Computed values

Formula & Space group & Functional & Remark & Result \\
\hline
AgHfGe2O7 & C2 & r²SCAN & - & critical temperature for antiferromagnetic order 15 K; mean-field estimate of the ordering temperature 23 K; Curie-Weiss temperature θ$_{CW}$ -27 K; bandwidth of the spin-wave dispersion 13 meV; max. magnon speed 8.7 km/s; lowest spin-wave speed c$_{min}$ 0.48 km/s \\
Si2Te3S & Cm & r²SCAN+rVV10 & elastically unstable & C44 -0.7 GPa; C55 1.5 GPa; C66 6.4 GPa; C15 -2.1 GPa; C25 2.0 GPa; C35 1.1 GPa \\
trigonal CoRhPd & P3m1 & r²SCAN & - & heat of formation 0.0 eV/atom \\
Er2Fe17C3 & R-3m & r²SCAN & 4f moments left out & d ln M/d ln V 0.72; bulk modulus of elasticity 155 GPa \\
Cs3TlF6 & I4/mmm & r²SCAN & - & nearest-neighbour Tl–F distance 2.13 Å; nearest-neighbour Cs–F distance 2.88 Å \\
cubic HfNbMoAl & F$\bar{4}$3m & r²SCAN & - & imaginary part of the dielectric constant due to interband transitions at 0.5 eV 61; imaginary part of the dielectric constant due to interband transitions at 0.75 eV 58; imaginary part of the dielectric constant due to interband transitions at 1 eV 63; imaginary part of the dielectric constant due to interband transitions at 1.25 eV 43; imaginary part of the dielectric constant due to interband transitions at 1.5 eV 36; imaginary part of the dielectric constant due to interband transitions at 2 eV 19 \\
orthorhombic BaNb$_{2}$O$_{6}$ & Pmma & r²SCAN & - & electron DOS effective mass 2.0 m0; N$_{c}$ at 300 K 7.1e+19 cm^-3; energy offset of the second conduction band from the first 0.00 eV; hole eff. mass 3.3 m0; m$_{h}$* (DOS) 5.3 m0; N$_{v}$ at 300 K 3.1e+20 cm^-3 \\
tetragonal KAuH$_{3}$ & I4/mmm & HSE06 & - & computed band gap E$_{g}$ 2.5 eV \\
orthorhombic KCuHfS$_{3}$ & Cmcm & r²SCAN & - & occupied S 3p band center relative to the valence band maximum -3.45 eV \\
tetragonal Fe$_{8}$Ir & I4/mmm & r²SCAN & - & imaginary part of the dielectric constant due to interband transitions at 3 eV 16; imaginary part of the dielectric constant due to interband transitions at 5 eV 6.7 \\
orthorhombic RbSrBr$_{2}$Cl & Cmcm & HSE06 & - & computed band gap E$_{g}$ 5.8 eV \\
tetragonal Rb$_{3}$VOF$_{5}$ & I4mm & r²SCAN+U & - & total magnetic moment per atom 0.1 μ_B/atom \\
tetragonal ZrAu & P4/nmm & r²SCAN & - & Bader partial charge averaged over Zr sites 1.15 e; Bader partial charge averaged over Au sites -1.07 e \\
monoclinic Sc$_{2}$I$_{2}$Br & C2/m & r²SCAN + SOC & - & spin-splitting energy ΔE (VB) 0.00 meV; coefficient α of the SOC-induced valence-band spin splitting 0.00 eV Å; magnitude of the conduction-band spin splitting 0.00 meV; coefficient α of the linear-in-k spin splitting in the conduction band 0.00 eV Å \\
C11H10Br2O2 & P-1 & r²SCAN+rVV10 & - & valence-band hole effective mass at an angle of 12° to a 5.8 m0; hole effective mass at 11° from the normal to the ac plane 8.9 m0 \\
La2Ni15Au2 & R-3m & r²SCAN + SOC & - & MAE per unit volume 0.64 MJ/m³; magnetocrystalline energy 0.068 meV per magnetic atom; μ₀H_K 5.1 T; κ (magnetic hardness) 2.87; upper limit of the energy product 19 kJ/m³; total spin magnetisation (μ₀M_spin) 0.31 T \\
Ti3NbV8 & R3m & r²SCAN & - & (ρλ)_max (worst transport axis) 16.3 ×10⁻¹⁶ Ω m²; transport spin polarization 13 % \\
monoclinic C$_{12}$H$_{10}$N$_{2}$PtS$_{2}$ & C2/c & r²SCAN+rVV10 & - & cohesion energy calculated with SO coupling 5.08 eV/atom \\
CrCoIr2 & Cmcm & r²SCAN & - & C11 398 GPa; C12 172 GPa; C13 107 GPa; C22 439 GPa; C23 141 GPa; C33 432 GPa \\
hexagonal Sc$_{3}$RuIn$_{3}$Si$_{2}$ & P$\bar{6}$2m & r²SCAN & - & nearest-neighbour In–Si distance 2.67 Å; nearest-neighbour Ru–In distance 2.72 Å; nearest-neighbour Sc–Ru distance 2.85 Å \\
orthorhombic YNi$_{2}$Al$_{5}$ & Immm & r²SCAN & - & imaginary part of the dielectric constant due to interband transitions at 0.5 eV 34; imaginary part of the dielectric constant due to interband transitions at 0.75 eV 29; imaginary part of the dielectric constant due to interband transitions at 1 eV 27; imaginary part of the dielectric constant due to interband transitions at 1.25 eV 21; imaginary part of the dielectric constant due to interband transitions at 1.5 eV 19; imaginary part of the dielectric constant due to interband transitions at 2 eV 28 \\
cubic ZrAgAuIn & F$\bar{4}$3m & r²SCAN & - & heat of formation -0.4 eV/atom \\
Ta3Nb4Mn & P4/mmm & r²SCAN & - & computed band gap E$_{g}$ 0.0 eV \\
Cs3NdMo3O12 & Pnma & r²SCAN shifted to the HSE06 gap & - & refractive index along the a axis at 589 nm 1.84; refractive index along the b axis at 589 nm 1.86; refractive index along the c axis at 589 nm 1.87 \\